Q: What does BEEF-vdW give for the Ag_In defect in InNi2La (space group Pmma) (1/8 substitution)?
A: The N(E) within ~0.4 eV of EF is 0.694 states/eV per atom.

Q: What does PET-OMat-S (machine-learned potential) give for Cu4Pd5 (space group I4/mmm)?
A: The bulk modulus is 156 GPa.

Q: What does r²SCAN-L give for PtZrSe2Te2 (space group Cm)?
A: The N(E) within ~0.2 eV of EF is 0.181 states/eV per atom.

Q: What does MACE-MPA-0 (machine-learned potential) give for Rb2TeSeS4 (space group P1)?
A: The formation energy is -0.49 eV per atom.

Q: What does MS1 give for the (010) surface of Mg2ZnO3 (space group Ama2) (4.0 Å film) (remark: doubtful: it includes the strain energy of another functional's geometry)?
A: The γ_surf is 0.91 J m⁻².

Q: What does TM give for Y8As3Te4S (space group R-3m)?
A: The N(E) within ~0.4 eV of EF is 0.378 states/eV per atom.

Task: estimate the r²SCAN+rVV10 result for the F_C defect (site 3 of 3) in Cr3Ta4C7 (space group R3) (14.3% F doping).
Answer: N(E) within ~0.4 eV of EF 0.314 states/eV per atom, spin polarization ratio near the Fermi energy 5.97 %, net μ_spin per cell 6.222 Bohr magnetons and largest local magnetic moment (spin contribution) 2.083 Bohr magnetons

Task: estimate the MACE-MPA-0 (machine-learned potential) result for the Va_Mo^{×} defect (site 3 of 3) in Mo3TiHf2N6 (space group P1) (36-atom supercell, elemental reference states).
Answer: formation energy E_f -0.24 eV

Q: What does mBEEF give for the Rh_W^{×} defect (site 3 of 3) in Rh5W3 (space group Amm2) (Rh-rich environment, 32 atoms per supercell) (remark: doubtful: it includes the strain energy of another functional's geometry)?
A: The formation energy E_f is -0.46 eV.

Q: What does HISS give for the Te_S defect (site 2 of 2) in a sheet of ZrS2I2 (1/12 substitution)?
A: The valence band maximum below the vacuum level is 6.75 eV.

Task: estimate the r2SCAN meta-GGA result for a 2D sheet of V2ZrHfS8 (space group C2/m) (thickness of 2 layers).
Answer: valence band maximum below the vacuum level 6.25 eV

Q: What does rev-vdW-DF2 give for the Cu_Si defect in 1T-silicon ditelluride (1/9 substitution) (remark: doubtful: it includes the strain energy of another functional's geometry)?
A: The energy of substitution is 0.07 eV.

Q: What does DFT (PBEsol) give for AuScCaTe3 (space group P21/m)?
A: The cell volume per atom is 26.3 A^3/atom.

Q: What does HISS give for the (010) surface of MgCoAs (space group Pnma) (7.9 Å film)?
A: The valence band maximum below the vacuum level is 4.64 eV.

Q: What does DFT (PBEsol) give for Nb2ScB4 (space group Immm)?
A: The cell volume per atom is 10.5 A^3/atom.

Q: What does HSE06 hybrid DFT give for the Fe_Ge defect in Hf2Ge (space group I4/mcm) (1/8 substitution)?
A: The energy of substitution is 4.28 eV.

Task: estimate the DFT (PBEsol) result for the Va_Ag^{×} defect (site 2 of 2) in Ni3Ag3TeO8 (space group C2/m) (30-atom supercell, elemental reference states).
Answer: formation energy E_f -0.03 eV

Task: estimate the rVV10 result for a 2D sheet of AsP (space group P2/m) (thickness of 3 layers).
Answer: electron work function 4.48 eV

Task: estimate the r2SCAN meta-GGA result for a neutral Al interstitial in Ga3Al3PAs5 (space group P1) (24-atom cell, from the pure elements) (remark: doubtful).
Answer: formation energy E_f 2.98 eV

Task: estimate the r²SCAN+SOC result for Y substituting for Ba (8-fold site) in Ba3Zn2Sn2 (space group C2/m) (1 in 12).
Answer: N(E) within ~0.4 eV of EF 0.586 states/eV per atom

Task: estimate the PET-OMAD-S+D3(BJ) (machine-learned potential) result for Cd4TeSe2S (space group Pm).
Answer: Cd2SeS–Cd2TeSe mixing energy (P3m1 endmembers as reference) 1.238 meV per atom

Q: What does r2SCAN meta-GGA give for the Hf_Ca defect in ScCaSe2 (space group P4/mmm) (1/8 substitution)?
A: The unit cell dimension a is 4.003 Å, the c is 5.634 Å, the average bond length at the dopant site (6 nearest neighbors) is 2.746 Å and the relative change in volume per atom is -1.286 %.

Task: estimate the TASK result for the (11-20) facet of Pd3Pt (space group P-6m2) (t_film = 4.1 Å).
Answer: calculated bandgap 0.00 eV

Q: What does r2SCAN meta-GGA give for Al substituting for Fe (site 2 of 4) in TaNb3Fe8 (space group R3m) (1 in 32)?
A: The unit cell dimension a is 4.868 Å, the c is 23.91 Å, the average bond length at the dopant site (6 nearest neighbors) is 2.474 Å and the relative change in volume per atom is 0.241 %.